Compound  Space group  Case  Method  Volume [Å³/atom]
Ga2AlAs2Sb  P3m1  -  DFT (r2SCAN)  24.9
CoPtNi2Si4  Pm  +2% uniaxial strain along [100]  DFT (r2SCAN)  12.7
NbRuFeIn  F-43m  -  DFT (r2SCAN)  15.1
TiPtPb  F-43m  -  DFT-PBEsol  20.4